Calculated properties

GaN(0001), with OH on three in four of the top Ga atoms and H2O on the rest, after adsorbing 5.7 HCl per nm² (1.05 nm² cell) was studied in r2SCAN+rVV10 (remark: a rebuilt layer, which a real surface needn't reach; from a provisional projection; the polar slab has an unscreened field; the starting surface has a lower form), where its mean N–Ga back-bond ICOHP on the unmodified surface (bonds that stay intact, surface N later lifted and bonded to 2 added H) equals -5.64 eV and its ICOHP_avg of retained N–Ga back bonds following the modification step (lifted surface N coordinated by 2 introduced H) equals -4.57 eV.